transition-state theory on ωB97M-V//r2SCAN+rVV10 with a CCSD(T) cluster correction run on α-cristobalite SiO2(101) surface with a single-silanol density of 4.9 nm⁻², reaction O-SiH3* + H2O2 → O-SiH2(OOH)* + H2 (co-reactant's ligand exchange; following O-H* + SiH3(NiPr2) → O-SiH3* + HNiPr2; the grafted Si is bonded to one O of the surface), 1.63 nm² supercell (remark: r2SCAN+rVV10 missed its lab check on barriers; a lower path may exist) finished: lg(r/s⁻¹) per free surface site, gas → TS, 1 Torr, 100 °C = -11.4, lg(r/s⁻¹) per free surface site, gas → TS, 1 Torr, 200 °C = -9.1, lg(r/s⁻¹) per free surface site, gas → TS, 1 Torr, 300 °C = -7.6, lg(r/s⁻¹) per free surface site, gas → TS, 1 Torr, 400 °C = -6.5, log10 k_ads→TS (k in s⁻¹) at 100 °C = -7.9, log10 k_ads→TS (k in s⁻¹) at 200 °C = -4.0
transition-state theory on RPBE//r2SCAN+rVV10 run on H-covered Si(110), reaction SnCl4(g) + H* → SnCl3* + HCl(g) (exchange with a surface group; the two bonds swap partners) at a surface Si atom, 1.25 nm² cell (remark: not checked against measurements) finished: lg(r/s⁻¹) per free surface site, gas → TS, 1 Torr, 400 °C = -16.1, lg(r/s⁻¹) per free surface site, gas → TS, 1 Torr, 600 °C = -11.8, lg(r/s⁻¹) per free surface site, gas → TS, 1 Torr, 800 °C = -9.1, lg(r/s⁻¹) per free surface site, gas → TS, 1 Torr, 1000 °C = -7.2
transition-state theory on ωB97M-V//r2SCAN+rVV10 with a CCSD(T) cluster correction run on (2×1) phase of H-covered Si(001), reaction Si2H6(g) + H* → Si2H5* + H2(g) (exchange with a surface group; the molecule's Si atom gives one of its own H atoms to the leaving group, and takes the surface's) at a surface Ge atom next to Ge, 2.36 nm² supercell (remark: not checked against measurements) finished: lg(r/s⁻¹) per free surface site, gas → TS, 1 Torr, 400 °C = -10.9, lg(r/s⁻¹) per free surface site, gas → TS, 1 Torr, 600 °C = -7.5, lg(r/s⁻¹) per free surface site, gas → TS, 1 Torr, 800 °C = -5.3, lg(r/s⁻¹) per free surface site, gas → TS, 1 Torr, 1000 °C = -3.8, log10 k_ads→TS (k in s⁻¹) at 400 °C = -3.7, log10 k_ads→TS (k in s⁻¹) at 600 °C = 0.4
transition-state theory on r2SCAN+rVV10 run on Ge(100)-(2×1):H with one H per dimer atom, etch step (*Ge)2(*GeH)GeH + H2(g) → (*Ge)(*GeH)GeH2 + *GeH (H2 breaking the Ge-Ge back bond), cell area 1.28 nm² (remark: this method missed its lab check on barriers) finished: common logarithm of the rate in s⁻¹ per empty site for crossing the barrier from the gas at 1 Torr and 25 °C = -37.7, common logarithm of the rate in s⁻¹ per empty site for crossing the barrier from the gas at 1 Torr and 250 °C = -19.2, common logarithm of the rate in s⁻¹ per empty site for crossing the barrier from the gas at 1 Torr and 600 °C = -9.3